[PBEsol] PdTe2 in P-3m1, at 1 GPa: change in volume = -1.408 %